Cu2Ra2S5U [C2/m, No. 12] was studied in r2SCAN meta-GGA, where its calculated band gap equals 0.6 eV.